Computed values

## N vacancy near the interface of SiO2 on Si3N4 (model 2), 1.2 Å deep in the a-Si$_3$N$_4$ layer measured from interface 2, bonded to 3 Si
HISS results
remark: one site in one model; shallow levels aren't counted; the defect moves or rebonds away from this site
q(E$_F$ = E$_{VBM}$), a-Si$_3$N$_4$: 1 e
q(E$_F$ = E$_{CBM}$), a-Si$_3$N$_4$: -1 e